Computed values

Crystal & Symmetry & Theory & Hole mass (harmonic mean over directions) [m_e] \\
\hline
Cs2LiAgCl4 & P4mm & r2SCAN meta-GGA & 1.691 \\